* a-InGaZnO$_4$ (cooling rate 270 K/ps), In atom (bonded to 5 O; 3.52 Å from the defect) at an O vacancy holding one H (charge +1; as H on metal; the missing O was bonded to 2 In and 1 Ga; nearest metals Ga at 1.9 Å, In at 2.1 Å, In at 2.5 Å, Ga at 3.5 Å and In at 3.5 Å): DFT-r2SCAN (remark: such values missed their lab check, which had only other elements; a learned potential made the glass; the sign means little, as η is near 1) ¹¹⁵In nuclear quadrupole coupling constant (C_Q) 180 MHz, asymmetry parameter of the nuclear quadrupole interaction 0.95